[HSE06 hybrid DFT] chlorine interstitial (Cl_i) in amorphous In-Zn oxide with In:Zn = 2:1, for E_F at the CB minimum and ½Cl2 as the reservoir, at the position where Cl settles at charge -1 as chloride, with bond distances of 2.40 Å to Zn and of 2.62 and 2.68 Å to In (remark: a learned potential made the glass; not checked against measurements; one site in one model; includes a lasting rearrangement of the glass): formation energy (charge -1) = -0.34 eV
[PBEsol ΔSCF on r2SCAN+rVV10 geometries] a-Al2O3 functionalized with OH at 7.2 groups/nm², F atom (in a molecule with no bond to the surface; bonded to C; one of 8 alike) of intact adsorbed octafluorocyclobutane, 0.90 nm⁻² coverage (remark: its lab check passed, but had no case like this; one small patch, and a learned potential made the glass; the surface is metastable, as it has a lower form; a bond of the surface opens): core-level F 1s binding energy (from the vacuum level of the adsorbate-free surface, calibrated to one measured line) = 693.25 eV
[DD-PBE0 on HSE06 geometries] ferroelectric orthorhombic hafnium dioxide, defect pair of a substitutional Zr impurity at the Hf site and a substitutional Si impurity at the Hf site (Zr_Hf–Si_Hf), charge -1, spin 1/2, about C1 symmetry, nucleus: Hf with 7 O at 2.11 to 2.25 Å, 3.28 Å from the atom with the most spin (remark: the electron may be partly the host's own): net spin on the atom (in its Voronoi cell) = 0.008 electrons
[HSE06 at r2SCAN's lattice] 4H-silicon carbide [P63mc, #186], substitutional Mg impurity at the Si site (Mg_Si), 4H polytype, charge -1, nearly C3v symmetry, local vibrational mode: the 3rd highest of 4, mostly of atoms other than the defect's Mg, in a phonon gap (remark: its lab check passed, but had no case like this): harmonic wavenumber (96-site cell, one k-point) = 709 cm-1
[LAK on r2SCAN geometries] amorphous In-Ga-Zn oxide (In:Ga:Zn = 1:4:1), H atom (neighbours Ga at 1.70 Å (which has 5 O), Ga at 1.77 Å (5 O); nearest O at 2.20 and 2.30 Å) at an O vacancy with one H 3.7 Å away (charge 0; as H on metal; the missing O was bonded to 3 Ga; the metals nearest to the vacant site are Ga at 1.5 Å, Zn at 2.1 Å, Ga at 2.6 Å, Ga at 3.1 Å and In at 4.0 Å) (remark: a learned potential made the glass; this form is never the stable one in HSE06): net s spin on the atom (in its PAW sphere) = 0.003 electrons
[DD-r2SCAN] disilicon dinitride oxide (Si2N2O) [Cmc21, #36], Ni diffusing interstitially, path: the lowest for long-range travel along one line, charge 0 (remark: not checked against measurements): migration barrier = 0.56 eV
[rev-vdW-DF2] atomic O on the Si/Ti-terminated C54-TiSi2(131) surface, a < b < c convention, 1.4 O nm⁻², ground-state site (remark: this method missed its lab check on pure metals): adsorption energy (O taken from gaseous H2O minus H2, negative if exothermic) = -1.94 eV
[PBE0-D3(BJ) on r2SCAN+rVV10 geometries] a-Ga2O3, reaction Ga-O + HCl → Ga-Cl + H-O of one molecule with one Ga-O bond, at one 1.79 Å bond selected for low transition-state and product energies, attacked Ga coordinated by 4 O, leaving O by 2 Ga, Ga–O–Ga angle 103° (remark: a learned potential made the glass): calculated gap of the cell at Γ (before the molecule comes) = 4.58 eV
[r2SCAN-D4//ωB97X-D3(BJ)] gas-phase silylation MoCp2Cl2 + SiH4 → Mo(SiH3)CpCl2 + CpH (remark: not checked against measurements): reaction enthalpy at 298 K = 90.3 kJ/mol
[HSE06 on r2SCAN+rVV10 geometries] polar orthorhombic (Pca21) ZrO2 with Sr on 6.25% of the cation sites and W on 6.25% of the cation sites, stress-free boundary conditions, one quasirandom Zr28Sr2W2O64 simulation cell, whole-cell polarization switching that swaps polar and spacer layers: calculated band gap (at the transition state) = 4.07 eV
[r2SCAN+rVV10] organosilicate glass (SiCOH) with CH2 as a quarter of its bridges (modelled as Si32C16O48H32), reaction Si-O + H2S → Si-SH + H-O of one molecule with one Si-O bond, at one 1.63 Å bond picked for a low transition state, with the attacked Si bonded to 3 O and 1 C, and the leaving O to 2 Si at an angle of 138° to the bond (remark: the glass is a bond-switching model): zero-point correction to the energy of the molecule beside the bond before it reacts (relative to the free gas and the empty glass) = 0.06 eV, zero-point correction to the reaction energy (from the free gas and the empty glass) = 0.14 eV
[PBEsol ΔSCF on HSE06 geometries] bilayer of a-Al2O3 on top of a-InGa3Zn2O8, In atom (bonded to 6 O at 2.05 to 2.49 Å; 2.5 Å from the defect's centre; 1.5 Å into the amorphous InGa3Zn2O8 from the interface) at an O vacancy with added 2 H (charge +2; 0.1 Å into the amorphous Al2O3 from the interface) in a stack (remark: atoms' shifts narrowly missed their lab check; one small model of the interface; includes a wider rearrangement of the stack): core-level In 3d binding-energy shift (relative to the mean line inside the amorphous InGa3Zn2O8 without the defect) = 0.59 eV, initial-state part of the In 3d shift (relative to the mean line inside the amorphous InGa3Zn2O8 without the defect) = 0.52 eV, final-state (screening) part of the In 3d shift (relative to the mean line inside the amorphous InGa3Zn2O8 without the defect) = 0.07 eV
[PBEsol ΔSCF on r2SCAN+rVV10 geometries] β-Si3N4(0001) with 6.0 F and 6.0 NH per nm², N atom (in C2H6N; bonded to 2 C, and to Si of the surface) of reacted Zr(NMe2)4 (split into C6H18FN3Zr (with F from the slab, with no bond to the surface) and C2H6N (on Si)), coverage 0.67 per nm² (remark: not checked against measurements; other products may be lower): core-level N 1s binding-energy shift (relative to N bonded to 2 C and Zr in gaseous Zr(NMe2)4) = 0.89 eV
[harmonic transition-state theory on optB88-vdW//rev-vdW-DF2] reaction Cu(hfac)2* → Cu(hfac)* + hfac* on Al-terminated θ-CuAl2(001) precovered with 1.6 CH3CH(CH2)CH3 per nm², 1.83 nm² cell, hfac: hexafluoroacetylacetonate (remark: the same calculation in rev-vdW-DF2 missed its lab check on clean surfaces' barriers; the surface itself rearranges; an adsorbed state may be short-lived; it may split as it lands; the layer has a lower arrangement that the search missed; the saddle has no imaginary mode on a rigid slab; may be too fast, as any rise to the separated fragments isn't counted): log10 of the forward rate constant in s⁻¹ (200 °C) = 12.4, log10 of the forward rate constant in s⁻¹ (300 °C) = 12.4, log10 of the forward rate constant in s⁻¹ (400 °C) = 12.4
[HSE06 hybrid DFT] C on Si's site near the interface of nitrided SiO2 on 4H-SiC(11-20), 2.3 Å into the 4H-SiC from interface 1 (remark: one site in one model; one charge is only metastable; this method missed its lab check): transition level above valence band of 4H-SiC (+1/0) = -0.30 eV, transition level above valence band of 4H-SiC (0/-1) = 3.45 eV, transition level above valence band of 4H-SiC (0/-2) = 3.40 eV, transition level above valence band of 4H-SiC (-1/-2) = 3.36 eV
[ωB97M-V/SMD//B3LYP-D4] Zr-O bond breaking by H3PO4(aq) in ZrO2 modeled as a Zr(OH)3-OZr(OH)3 cluster, 1 more explicit water molecule(s), etchant 1 M, mechanism in which the metal first takes up the new group (remark: this method missed its lab check; includes the metal's uptake of water; the metal may hold too few waters; forms with a further bridge, which can be much lower, were left out): electronic energy of the third intermediate relative to the separated reactants (with the bond whole and a new group other than water on the metal) = -183.8 kJ/mol, electronic energy of the fourth transition state relative to the separated reactants (Zr-O breaks) = -144.0 kJ/mol, electronic energy of the product complex relative to the separated reactants = -142.1 kJ/mol
[DFT (PBEsol)] a 6-atom Zn cluster on bare MgO(100), lowest form found, unreacted with the surface (remark: the same calculation in r2SCAN+rVV10 missed its lab check; a larger cell may hold a lower, longer shape): binding energy per atom against isolated adatoms (positive if bound) = 0.39 eV, energy to detach one atom as an isolated adatom = 0.53 eV, energy per atom relative to the bulk metal = 1.00 eV, binding energy per atom against free atoms (positive if bound) = 0.58 eV, energy to split into adsorbed clusters of 4 and 2 atoms = 0.74 eV, energy to split into adsorbed clusters of 3 and 3 atoms = 1.02 eV
[transition-state theory on r2SCAN+rVV10] hydroxylated rutile-phase SnO2(110) bearing 4.7 terminal and 4.7 bridging OH groups per nm², reaction O-H* + SnBr4 → O-SnBr3* + HBr (first ligand exchange), slab model with a 1.29 nm² lateral cell (remark: this method missed its lab check on barriers; a lower path may exist; sensitive to the slab's thickness): log10 of the rate of crossing the barrier in s⁻¹ (from the gas at 1 Torr, per free site, 100 °C) = -6.7, log10 of the rate of crossing the barrier in s⁻¹ (from the gas at 1 Torr, per free site, 200 °C) = -5.3, log10 of the rate of crossing the barrier in s⁻¹ (from the gas at 1 Torr, per free site, 300 °C) = -4.3, log10 of the rate of crossing the barrier in s⁻¹ (from the gas at 1 Torr, per free site, 400 °C) = -3.6, log10 of the rate constant of crossing the barrier in s⁻¹ (from the adsorbed state, 100 °C) = -1.9, log10 of the rate constant of crossing the barrier in s⁻¹ (from the adsorbed state, 200 °C) = 1.2
[RPBE//rev-vdW-DF2] the reaction AlI* → Al* + I* on Al-terminated Al3Ta(110) precovered with 17.2 Al per nm², 1.4 nm² cell (remark: the surface itself rearranges; the clean surface's value is doubtful): energy of the transition state less that on the clean surface, both relative to the gas = 0.29 eV
[r2SCAN on PBEsol geometries] tantalum metal (Ta) [Im-3m, #229], Ti randomly substituted for Ta, concentration of 6.0 per 100 host sites: density of states at the Fermi level = 1.2 states/(eV atom)
[r2SCAN+rVV10] fluorine-terminated silicon (110) with one Si-F bond per top-layer atom, etch step (*Si)(*SiF)2SiF + H2O(g) → (*Si)(*SiF)2Si(OH) + HF(g) (H2O replacing F), simulation box with 1.25 nm² in-plane area (remark: its k-points omit Γ, so the gap may be too wide): lowest unoccupied level of the slab (after the step, with any gaseous product gone, relative to vacuum) = -4.89 eV
[r2SCAN meta-GGA] low-density amorphous InGaZnO4 (5.53 g/cm³), O atom (bonded to 1 In, 1 Ga and 2 Zn; 3.37 Å from the defect) at two interstitial H from a split H2 (charge 0; as one H on metal and a hydroxyl; the metals nearest to either H are Zn at 1.6 Å, Ga at 2.4 Å, Zn at 2.5 Å, Ga at 2.6 Å and Zn at 2.7 Å) (remark: such values missed their lab check; a learned potential made the glass): quadrupole coupling C_Q of ¹⁷O = 3.99 MHz, field-gradient asymmetry η = 0.71
[r2SCAN with semicore states] In-Ga-Zn oxide (amorphous, 3:1:1 metal atomic ratio), In atom (bonded to 5 O at 2.14 to 2.20 Å), melt-quench model no. 5, without defects (remark: such values missed their lab check, which had only other elements; a learned potential made the glass): quadrupole coupling C_Q of ¹¹⁵In = 237 MHz
[PBEsol on r2SCAN geometries] ruthenium aluminide (RuAl) [Pm-3m, #221], substitutional Cd impurity at the Al site (Cd_Al) (remark: not checked against measurements): solution energy (against bulk Cd and bulk Al) = 2.91 eV